Computed values

PW91 run on TiSiC2 in R3m, rhombohedral, P incorporated on the C sublattice (next to 3 Si and 1 Ti), 7.14% P doping (remark: doubtful) finished: net spin moment of the cell = 0.001 μB, largest spin moment on one atom = 0.000 μB